Q: What does RPBE//r2SCAN+rVV10 give for the reaction CoCp2 → Co(C5H5)* + C5H5* (dissociative adsorption) on bare TiN film surface, (100) orientation (periodic surface cell, 1.16 nm²) (remark: not checked against measurements)?
A: The product energy referenced to the separated reactants, at the energetically preferred site found is -0.75 eV.

Task: estimate the r2SCAN meta-GGA result for a Ga atom (neighbours O at 1.81, 1.82, 1.88 and 1.90 Å; nearest metal Zn at 2.83 Å; 3.18 Å from the defect) at an O vacancy (charge +1; the missing O was bonded to 1 Ga and 3 Zn; nearest metals Ga at 1.7 Å, Zn at 2.0 Å, Zn at 2.6 Å, Zn at 2.8 Å and Ga at 3.2 Å) in amorphous gallium zinc oxide with an atomic Ga:Zn ratio of 1:5 (remark: a learned potential made the glass; this form is never the stable one in HSE06).
Answer: site-projected s spin magnetisation (PAW sphere) -0.001 electrons, p-orbital spin population in the atom's PAW sphere -0.002 electrons and d-orbital spin population in the atom's PAW sphere 0.001 electrons

Task: estimate the optB88-vdW//rev-vdW-DF2 result for CH2CH2OH adsorbed on the Mo(110) surface with 2.3 preadsorbed EtCp ligands per nm² (cell cross-section 1.75 nm^2) (remark: the same calculation in rev-vdW-DF2 missed its lab check on clean surfaces; the clean surface was searched harder than the layer; the clean surface's cell may differ in width).
Answer: ΔΔE_ads vs. clean surface (positive = weaker binding) 0.84 eV

Task: estimate the DD-r2SCAN result for C on Si's site next to Ti on Si's site in beta-Si3N4 [P63/m] (net spin 1 μB at charge +1 and 0 μB at charge 0, in a metastable form at charge 0) (remark: such values missed their lab check).
Answer: lattice relaxation energy in charge state +1, starting from the relaxed structure of charge state 0 0.95 eV, Huang–Rhys factor on the q = +1 potential energy surface, starting from the q = 0 structure 14, accepting-mode phonon energy ħΩ for charge state +1, along the +1/0 configuration coordinate 61 meV, lattice relaxation energy in charge state 0, starting from the relaxed structure of charge state +1 1.01 eV, Huang–Rhys factor on the q = 0 potential energy surface, starting from the q = +1 structure 14 and accepting-mode phonon energy ħΩ for charge state 0, along the +1/0 configuration coordinate 66 meV

Q: What does HSE06 ΔSCF on r2SCAN+rVV10 geometries give for a surface O atom (bonded to Zn, and to Ga of the adsorbate; accepting an H bond from O; 0.6 Å above the adsorbate-free surface's top heavy atom) beside the adsorbed product of the step O-H* + Ga(NMe2)3 → O-Ga(NMe2)2* + HNMe2 on hydroxylated wurtzite ZnO(0001), with 5.6 bridging OH per nm² (coverage 0.92 per nm²) (remark: its lab check passed, but had no case like this; the slab has an unscreened polarization field; the slab's own field lowers the top's lines by roughly 0.2 eV against the substrate's; the product may have lower forms)?
A: The binding energy E_b of the oxygen 1s level with respect to the vacuum level of the surface without adsorbates (calibrated to one measured line) is 531.84 eV and the O 1s CLS relative to the substrate component is -1.28 eV.

Task: estimate the r2SCAN ΔSCF result for an O atom (neighbours Ga at 1.83 Å (which has 4 O), Ga at 1.93 Å (4 O), Ga at 2.11 Å (5 O); 1.51 Å from the defect) at an O vacancy (charge +2; the missing O was bonded to 3 Ga; nearest metals Ga at 1.9 Å, Ga at 1.9 Å, Ga at 2.1 Å, Ga at 3.2 Å and Zn at 3.5 Å) in amorphous Ga-Zn oxide (Ga:Zn = 2:1) (remark: not checked against measurements; a learned potential made the glass; includes a lasting rearrangement of the glass; without the cell's charged background, about 0.2 eV higher per unit of positive charge).
Answer: ΔE_B(O 1s) with respect to the pristine-film O average 0.42 eV

Q: What does r2SCAN + harmonic transition-state theory give for a single He atom inserted into amorphous Ti37Al27C36 (averaged over cells, tunneling neglected) (remark: not checked against measurements; a site's energy may be too low, if the glass itself settled; a cell of the glass isn't fully settled; the settled glass's own saddles weren't calculated, which makes the barrier unsure; a most stable site has a host atom moved to another place, and a lower one may have been missed; for H in metallic glasses such barriers are mostly above the measured ones; a learned potential made the glass; may be off by several orders of magnitude)?
A: The common logarithm of the diffusion coefficient D (m² s⁻¹) at 25 °C is -30.4, the common logarithm of the diffusion coefficient D (m² s⁻¹) at 100 °C is -25.6 and the common logarithm of the diffusion coefficient D (m² s⁻¹) at 400 °C is -17.1.

Q: What does HISS give for S at the O site near the interface of a-SiO2 on ML MoS2 (2.5 Å into the amorphous SiO2 from interface 2, at a site bonded to 2 Si, Fermi level at the VBM of monolayer MoS2, against orthorhombic S8 and O2 molecules) (remark: one site in one model; not checked against measurements)?
A: The formation energy for a defect charge of 0 is 3.33 eV.

Q: What does LAK on r2SCAN geometries give for an In atom (bonded to 6 O; 3.17 Å from the defect) at interstitial H (charge -1; as H on metal; nearest metals In at 1.9 Å, In at 2.3 Å, Ga at 3.0 Å, Ga at 3.1 Å and In at 3.2 Å) in amorphous In-Ga oxide (In:Ga = 2:1) (remark: such values missed their lab check, which had only other elements; a learned potential made the glass; usually not the lowest form at this charge)?
A: The nuclear quadrupole interaction constant C_Q(¹¹⁵In) is 203 MHz.

Q: What does r2SCAN meta-GGA give for wurtzite-structure ZnO with 8.33% cation-site occupancy by indium and 4.17% charge-compensating metal-site vacancies (stress-free, one Zn42In4O48 SQS, homogeneous ferroelectric reversal along the path through the layered-hexagonal nonpolar reference) (remark: the same calculation in r2SCAN+rVV10 missed its lab check; real films switch at far lower fields)?
A: The homogeneous-switching coercive field from the path's steepest slope, forward is 12.9 MV/cm and the intrinsic E_c from the steepest slope of the path (backward) is 13.1 MV/cm.

Task: estimate the rev-vdW-DF2 result for the band of the rock of CH3 bonded to Si (the 3rd highest in wavenumber of 3 such; one mode per cell) at the reacting site before the step SiMe3* → SiMe2* + Me* (earlier: SiMe3(NMe2) dissociates at its bond to NMe2) on uncovered (111) face of iridium (supercell cross-section 1.0 nm²) (remark: such values missed their lab check in r2SCAN+rVV10).
Answer: harmonic wavenumber 654 cm-1

Task: estimate the PBEsol ΔSCF on r2SCAN+rVV10 geometries result for a surface W atom (bonded to 10 W, and to N of the adsorbate; 0.1 Å above the adsorbate-free surface's top heavy atom; one of 3 alike) beside intact adsorbed N2O on uncovered (110) face of tungsten (surface coverage 0.88 nm⁻²) (remark: its lab check passed, but had no case like this; at best metastable, as a reacted form is lower).
Answer: W 4f7/2 core-level binding energy (CLBE, Fermi-level reference, aligned to one measured peak) 31.32 eV and W 4f7/2 CLS relative to the substrate component -0.08 eV